Al/V co-doped orthorhombic Pbcn HfO$_{2}$ with 3.12% Al and 3.12% V on the cation sites (stress-free, one quasi-random Hf30AlVO64 cell) was studied in DFT (LDA) (remark: not checked against measurements), where its ΔE vs. Pca2_1 equals 82.0 meV per formula unit.